First-principles data

At the r²SCAN+rVV10 level, a shorted capacitor of tetragonal (P4mm) BaTiO3 (001) between Au(001) electrodes (16 cation planes thick, ending in TiO2 below and BaO above, fcc Au strained to fit the film, abrupt single-domain model, polarized toward the top interface, planes counted from the interface that the polarization points away from) (remark: not checked against measurements) shows an out-of-plane polar offset Δz(cation–anion) at cation plane 1 of 0.13 angstrom, an out-of-plane polar offset Δz(cation–anion) at cation plane 2 of 0.09 angstrom, an out-of-plane polar offset Δz(cation–anion) at cation plane 3 of 0.15 angstrom, an out-of-plane polar offset Δz(cation–anion) at cation plane 4 of 0.13 angstrom, an out-of-plane polar offset Δz(cation–anion) at cation plane 5 of 0.15 angstrom and an out-of-plane polar offset Δz(cation–anion) at cation plane 6 of 0.13 angstrom.
According to PBE0-D3(BJ), the gas-phase reaction Hacac → CH3C(OH)CHCO + CH3 (Hacac: acetylacetone (enol)) has a ΔrH(298 K) of 370.1 kJ mol⁻¹ and a reaction entropy at 298 K and 1 bar of 157 J/(mol K).
At the r²SCAN+rVV10 level, one Xe atom in a-SiCN:H with 21 at.% H (modeled as Si46N32C26H28) (energetically preferred site in one glass model, centered 2.35 Å from the nearest atom of the unperturbed network, closest approach Xe–H at 2.54 Å) (remark: not checked against measurements; the glass is a bond-switching model) shows an E_sol (vs. free gas, < 0 if bound) of 0.30 eV and a vibrational zero-point contribution to the solution energy E_sol of 0.01 eV.
At the RPBE//rev-vdW-DF2 level, the elementary step C2* → 2C* on aluminum-terminated RuAl(100) (remark: not checked against measurements) shows a reaction energy at infinite separation of the adsorbed species of 0.93 eV.
At the PBEsol ΔSCF on r²SCAN geometries level, a defect pair of a vacancy on the O sublattice and a vacancy on the O sublattice in InGaZnO4 (P2/m, No. 10) (Ga and Zn ordered in rows, charge +2, on the O site with 1 Zn at 1.98 Å and 3 In at 2.15 to 2.17 Å, atom: In with 4 O at 2.16 to 2.30 Å, 2.0 Å from the defect) (remark: such values missed their lab check, which had only other elements) shows an In 3d BE shift referenced to the same crystallographic site in the pristine host of 0.60 eV and an In 3d core-level binding energy shift relative to the average over In sites in the perfect crystal of 0.58 eV.
At the RPBE level, HCl on the clean TiN(111) surface, Ti-terminated (not dissociated, surface concentration 1.08E14 cm-2) (remark: the same calculation in r2SCAN+rVV10 missed its lab check; the slab's magnetism is unchecked; at best metastable, as a reacted form is lower in r2SCAN+rVV10) shows an adsorption energy (negative if bound) of -0.02 eV.
According to r²SCAN-D4//PBE0-D3(BJ), the gas-phase reaction VBr → V + Br (remark: a ground state's spin is unsure) has a bond dissociation energy at 298 K (as an enthalpy) of 421.3 kJ mol⁻¹.
At the RPBE//rev-vdW-DF2 level, atomic Ru adsorbed on Ru(0001) precovered with 9.8 NH per nm² (surface cell area 1.02 nm²) (remark: the same calculation in rev-vdW-DF2 missed its lab check on clean surfaces) shows a formation energy with respect to Ru(s) of 2.35 eV and a weakening of adsorption relative to the clean surface (positive if weaker) of 1.12 eV.
According to r²SCAN molecular dynamics, the recoil ejection of SiF3 from the surface of clean Si(100)-p(2×2) buckled-dimer surface after addition of 6.8 HF per nm² (SiF3 group with 1 Si–Si back-bond and its Si at 1.17 Å below the outermost atom, launched as a whole along the outward normal, 1.18 nm² surface cell, T = 0 K) (remark: this method missed its lab check on differences between elements' cohesive energies; the threshold for a recoil of one of its atoms alone could be quite different) has a minimum recoil energy for ejection of 4.66 eV and an Eth(recoil)/E_removal(frozen atoms) of 1.50.
At the transition-state theory on rev-vdW-DF2//r²SCAN+rVV10 level, the reaction Ga(CH3)3(g) → Ga(CH3)2* + CH3* (dissociative adsorption; Ga(CH3)2 goes to the As atom and CH3 to the In atom) at two bonded surface atoms (bare In and bare As) on clean InAs(110) surface (1.57 nm² surface cell) (remark: r2SCAN+rVV10 missed its lab check on barriers) shows a base-10 logarithm of the per-site rate (s⁻¹, per free site) of barrier crossing from the gas at 1 Torr and 400 °C of 1.7, a base-10 logarithm of the per-site rate (s⁻¹, per free site) of barrier crossing from the gas at 1 Torr and 550 °C of 1.4, a base-10 logarithm of the per-site rate (s⁻¹, per free site) of barrier crossing from the gas at 1 Torr and 700 °C of 1.2, a log10 of the rate constant in s⁻¹ from the adsorbed state at 400 °C of 9.2, a log10 of the rate constant in s⁻¹ from the adsorbed state at 550 °C of 9.8 and a log10 of the rate constant in s⁻¹ from the adsorbed state at 700 °C of 10.3.
At the HSE06 hybrid DFT level, an Al atom occupying a Zr lattice site in monoclinic ZrO2 (charge 0, spin 1/2, about C1 symmetry, nucleus: Zr with 7 O at 2.05 to 2.32 Å, 2.32 Å from the atom with the most spin) (remark: a lower, rearranged state exists; the isotropic part lacks core polarization) shows a ⁹¹Zr anisotropic hyperfine coupling constant b (A∥ = a + 2b) of 0.56 MHz.
At the r2SCAN meta-GGA level, Nb- and N-doped o-HfO2 (Pca2₁), Nb on 6.25% of cation sites and N on 3.12% of anion sites (zero stress, single Hf30Nb2O62N2 SQS, lowest-energy unconstrained switching path found, 32 f.u. reversed) (remark: not checked against measurements) shows an activation barrier for ferroelectric switching of 66.9 meV per formula unit.
According to rev-vdW-DF2, Al(Me-amd) adsorbed on Al-terminated θ-CuAl2(001) (Me-amd: N,N'-dimethylacetamidinate) has a net Bader charge of the adsorbate of -1.93 e, a work function shift on adsorption at 1 adsorbate per 1.46 nm² of -0.44 eV and a highest harmonic wavenumber of the adsorbate of 3002 cm-1.
At the r²SCAN ΔSCF on HSE06 geometries level, an O atom (bonded to 3 Al at 1.78 to 1.83 Å; 2.5 Å from the defect's centre; 2.5 Å into the amorphous Al2O3 from the interface) at an O vacancy (charge 0; 3.3 Å into the amorphous Al2O3 from the interface) in a stack of Al2O3 on In0.5Ga0.5As(001) with cation termination (remark: atoms' shifts narrowly missed their lab check; one small model of the interface; the alloy is an ordered stand-in) shows an O 1s core-level shift with respect to the mean binding energy in the interior of a-Al2O3 without the defect of 0.22 eV.
According to binary-encounter-Bethe (BEB) theory on Hartree-Fock orbitals with an ωB97M-V threshold, gaseous BMe(AsH3) (name: (arsine)(methyl)boron) (remark: not checked against measurements; a ground state's spin is unsure) has a maximum of the total ionization cross section σ_ion(E) for electron collisions of 10.9 Å² and an electron energy at the peak of the ionisation cross section of 60 eV.
According to rev-vdW-DF2, one V atom on a substrate-free 1H-NbS2 single layer with an isolated S vacancy in the upper atomic plane of S (transition-state structure for through-plane migration across the sheet) has a vertical displacement from the sheet midplane, upward positive of -0.70 angstrom, an atoms-in-molecules (AIM) charge on V of 1.21 e, a Hirshfeld magnetic moment of V of 0.00 Bohr magnetons, a total magnetic moment of 0 Bohr magnetons, a minimum V–S separation of 2.21 angstrom and a minimum V–Nb separation of 2.69 angstrom.
At the r²SCAN with HSE06 band edges level, a B atom occupying an O lattice site in tetragonal perovskite BaTiO3 (1b site, 2-fold coordinated by Ti, average neighbour distance 2.05 Å, at the chemical potentials giving the lowest formation energy, μ_B = -0.75 eV and μ_O = -4.61 eV referenced to the elements) (remark: the perfect host is probably unstable at 0 K; not checked against measurements) shows an E_f(q = -1, EF = E_VBM) of 7.69 eV and an E_f(q = -3, EF = E_VBM) of 14.17 eV.
At the DFT-LDA level, tetragonal P42/nmc ZrO2 with Si substituting 12.5% of the cations (no applied stress, one SQS realization with cell contents Zr28Si4O64) (remark: not checked against measurements; the tetragonal cell is distorted, and is tetragonal only on average) shows a mean optical dielectric constant of 5.27.
At the r²SCAN+rVV10 level, Zn-Hf co-doped wurtzite AlN with 16.7% Zn and 16.7% Hf on the cation sites ((0001) film, +2% epitaxial strain, one Al32Zn8Hf8N48 SQS supercell) (remark: not checked against measurements) shows a clamped static relative permittivity perpendicular to the c axis of 9.84 and a static dielectric constant along c at fixed strain of 14.09.
At the LAK level, Ni2B (I4/mcm, No. 140) (r²SCAN geometry) shows a G/A (ballistic) across (001) of 1.10 ×10¹⁵ S/m², a G/A (ballistic) across (100) of 0.813 ×10¹⁵ S/m², a G/A (ballistic) across (110) of 0.876 ×10¹⁵ S/m², a G/A (ballistic) across (101) of 1.04 ×10¹⁵ S/m² and a G/A (ballistic) across (111) of 1.02 ×10¹⁵ S/m².
At the RPBE-D3//r²SCAN+rVV10 level, HF adsorbed on bare β-Si3N4(10-10) (coverage 0.76 per nm², reacted: split into F (on Si) and H (on N), 1 F-H bond opened) (remark: not checked against measurements; other products may be lower) shows a reaction energy for chemisorption from the gas, with reaction at the surface (negative = exothermic) of -4.27 eV.
According to RPBE//r²SCAN+rVV10, the etch step *Ga + *AsH + HF(g) + HF(g) → *Ga-F + *AsH-H + HF(g) (HF splitting its H-F bond over Ga and AsH, with a second HF as the proton's relay) on GaAs(110), with one OH on each top Ga and one H on each top As (1.35 nm² surface cell) (remark: not checked against measurements; a better way to the gas may need less; the surface is metastable, as it has a lower form) has a desorption energy of the volatile product of 0.13 eV.
According to RPBE//rev-vdW-DF2, the surface reaction N(CH3)2(ads) + H2O(ads) → HN(CH3)2(ads) + OH(ads) on Mo(110) (remark: not checked against measurements) has a reaction energy at infinite separation of the adsorbed species of -0.69 eV.
According to transition-state theory on optB88-vdW//r²SCAN+rVV10, (cyclopentadienyl)tris(dimethylamido)hafnium adsorbed on a full inhibitor layer of acetylacetone (enol) (bound by Hacac → C5H7O2* + ½ H2; 2.7 per nm²) on bare Cu(111) (1.48 nm² cell) (remark: not checked against measurements; the inhibitors move aside, over an unknown barrier; with estimated vibrations) has a log10 of the rate coefficient for molecular desorption in s⁻¹ at 150 °C of 8.3, a log10 of the rate coefficient for molecular desorption in s⁻¹ at 250 °C of 10.4 and a log10 of the rate coefficient for molecular desorption in s⁻¹ at 350 °C of 11.7.
According to r²SCAN on r²SCAN+rVV10 geometries, a surface Co atom (bonded to 5 Si, and to O of the adsorbate; 0.5 Å below the adsorbate-free surface's top heavy atom) beside reacted O3 (split into 2 × O (on Si) and O (on Co and Si)) on bare CoSi2(111), ending in a Si-Co-Si trilayer (coverage 0.91 per nm²) (remark: other products may be lower) has an atoms-in-molecules (AIM) charge on Co in the ground state of -0.56 e and a final-state partial charge on Co from Bader analysis, including the charge of the core hole of -0.37 e.
According to r2SCAN meta-GGA, a stack of amorphous HfO2 between TiN(001) electrodes (interface 2) (remark: one small model of the interface; the same calculation in HSE06 failed its lab check on electron barriers) has a hole barrier height from the Fermi level to the oxide VBM of 3.70 eV.
According to DFT (PBEsol), polar orthorhombic (Pca21) HfO2 (clamped to the polar phase's (101) plane at -1% biaxial strain, in its own lowest orientation) (remark: not checked against measurements) has an energy relative to the polar orthorhombic Pca2_1 film of 0.0 meV per formula unit.
At the PBE0-D3(BJ) on a saddle from the learned potential OrbMol-v2 level, the gas-phase addition MoO2I2 + CH3OH → Mo(OHCH2O)(OH)I2 (remark: not checked against measurements; DFT didn't confirm this saddle) shows a relative electronic energy ΔE of the singlet TS (separated reactants as zero) of 232.0 kJ mol⁻¹.
According to PBEsol ΔSCF on r²SCAN geometries, a vacancy of W next to a vacancy of W in 2H-WSe2 (P63/mmc) (2H polytype, at the measured lattice, charge 0, atom: W with 6 Se at 2.47 to 2.55 Å, 3.2 Å from the defect) (remark: such values missed their lab check, which had only other elements) has a W 4f core-electron binding energy shift (ΔCEBE) relative to the pristine lattice of 0.09 eV.
At the PBE0-D3(BJ)/SMD//B3LYP-D4 level, the aqueous cleavage of the Ti-O bond of Ti(OH)2F-OTi(OH)3 (a cluster model of TiO2) by water (3 further explicit waters, in pure water, hydrolysis) (remark: this method missed its lab check; the change with temperature is unreliable; the metal has fewer neighbors than in many solids, so may react far more easily than its film; the metal may hold too few waters; ωB97M-V's barriers on metals are below measured ones; forms with a further bridge, which can be much lower, were left out) shows a log₁₀(k_TST/s⁻¹) per bond (pure H₂O, 80 °C) of 5.9 and a log₁₀(k_TST/s⁻¹) per bond (pure H₂O, 160 °C) of 5.4.
According to r²SCAN+rVV10//rev-vdW-DF2, the bond-breaking step CH3CH2OH* → CH2CH2OH* + H* on fluorine-precovered iridium (111), 11.6 F nm⁻² (surface cell area 1.03 nm²) (remark: the same calculation in rev-vdW-DF2 missed its lab check on clean surfaces' barriers; any barrier to entering the layer is left out) has a transition-state energy relative to the gas-phase reactant of -2.09 eV.
At the B3LYP-D4/C-PCM level, H3PO4 attack on a Si(NH2)3-N(CH3)SiH3 cluster representing SiCN with Si–N bond rupture in aqueous medium (1 M etchant, 3 more waters treated explicitly, associative channel) (remark: this method missed its lab check; probably overstates the barrier, as another protonated group would leave first; ωB97M-V's Si-N barriers are far below those from measured etch rates) shows a Gibbs free energy rise ΔG (25 °C, between the two barrier-defining points of ωB97M-V) of 42.4 kJ mol⁻¹.